First-principles data

formula  space group  system  theory  QTAIM atomic charge of N in the ground state [e]  N Bader charge variation ΔQ with respect to the perfect lattice [e]
β-silicon nitride  P63/m  interstitial nitrogen, charge -1, on the N site with 3 Si at 1.73 to 1.74 Å, atom: N with 3 Si at 1.67 to 1.74 Å, 2.3 Å from the defect  r2SCAN  -2.30  0.01